Calculated properties

Q: What does r2SCAN give for rhombohedral NaRb2TlBr6 (R-3, No. 148) (using the NaRb2TlCl6 cell parameters)?
A: The mean distance to the nearest neighbour is 2.797 Å and the mean distance from the Br site to its 2 nearest neighbours is 2.686 Å.

Task: estimate the PBEsol result for tetragonal Ba4SrAu2O8 (I4/mmm, No. 139).
Answer: elastic constant C33 168.5 GPa, elastic constant C44 30.77 GPa and Poisson's ratio (Hill average) 0.343

Q: What does r2SCAN give for rhombohedral Li2YO6I (R-3, No. 148) (at 8 gigapascals)?
A: The lowest optical phonon at the zone centre (negative if imaginary) is 168.5 cm⁻¹, the mean electronic relative permittivity is 3.410, the long-wavelength refractive index (mean over directions) is 1.847 and the birefringence (extraordinary less ordinary index) is 0.026.

Task: estimate the r2SCAN result for orthorhombic Mg3Hf3NiPd5 (Cmm2, No. 35).
Answer: density of states within about 0.4 eV of the Fermi level 0.532 states/eV per atom